Computed values

Task: estimate the PBEsol result for the (100) surface of TaNiGe in Pnma (6.2 Å film).
Answer: N(E) within ~0.2 eV of EF 1.037 states/eV per atom

Task: estimate the TASK result for the (1 0 0) facet of KCaAs in P4/nmm (12.7 Å film).
Answer: theoretical electronic band gap 2.69 eV

Q: What does SevenNet-0+D3(BJ) (machine-learned potential) give for a neutral N vacancy in SrTaNO2 in I4cm (40-atom cell, from the pure elements)?
A: The formation energy E_f is 2.79 eV.

Q: What does r2SCAN+SOC give for Hf3Ni4Ge2Si2 in C2/m?
A: The N(E) within ~0.4 eV of EF is 0.341 states/eV per atom.

Q: What does r2SCAN+D3(BJ) give for Al₂B₄N₅P in R3?
A: The hole effective mass mh* harmonically averaged over directions is 1.312 m₀.

Q: What does PBEsol give for TiTaCo₆ in Pmm2?
A: The N(E) within ~0.4 eV of EF is 1.221 states/eV per atom, the spin polarization P close to the Fermi level is -33.47 % and the highest spin moment of any atom is 0.941 Bohr magnetons.

Q: What does AM05+U give for a neutral Sr vacancy defect (site 1 of 2) in Sr₃TiAl₂O₉ in P3̄m1 (45-atom cell)?
A: The N(E) within ~0.4 eV of EF is 0.684 states/eV per atom.

Task: estimate the LDA result for Mg13Ag2 in P-1.
Answer: N(E) within ~0.4 eV of EF 0.354 states/eV per atom

Task: estimate the revTPSS result for the (11-20) surface of Ba2AuO2I in R-3m (10.8 Å film).
Answer: ionization potential 3.82 eV

Task: estimate the GAM result for the (0 0 1) facet of CoAg₂Cu₂ in I4/mmm (9.0 Å film).
Answer: N(E) within ~0.2 eV of EF 0.806 states/eV per atom, spin polarization P close to the Fermi level -65.36 % and highest spin moment of any atom 1.890 Bohr magnetons

Task: estimate the PBEsol result for the (112̄0) facet of V₂Mn₃CoSi₂ in R3m (9.9 Å film) (remark: doubtful).
Answer: workfunction 4.75 eV

Task: estimate the LDA result for PbSn₂ZnSe₄ in P1.
Answer: theoretical electronic band gap 0.41 eV

Q: What does AM05 give for Zr substituting for Ta (next to 4 Ta and 4 W) in Ta4W3 in R-3m (1 in 16)?
A: The N(E) within ~0.4 eV of EF is 0.876 states/eV per atom.

Task: estimate the LDA result for ordered Hg₀.₂Zn₀.₈S₀.₂Te₀.₃Se₀.₅ in C2.
Answer: ΔEf -0.52 eV/atom

Task: estimate the r2SCAN+D3(BJ) result for Sr incorporated on the Nb sublattice in 2H-NbS₂ in P6₃/mmc (1 in 8).
Answer: substitution energy 2.61 eV

Task: estimate the HSE12s result for the (1 0 0) facet of MgZrRh in P4/nmm (16.2 Å film) (remark: doubtful: it includes the strain energy of another functional's geometry).
Answer: surface energy per unit area 1.85 J m⁻²